First-principles data

- Sr4CaYCu4Co2O14 in C2/m: r2SCAN+U magnetization 0.25 T, spin polarization at the Fermi level 65 %
- Ni3S in C2: r²SCAN magnetization 0.080 T, spin polarization at the Fermi level -31 %
- LaMn6As4 in P-6m2: r²SCAN magnetization 0.045 T, spin polarization at the Fermi level 8 %
- Cr3CAs in Cmcm: r²SCAN magnetization 0.55 T, spin polarization at the Fermi level 79 %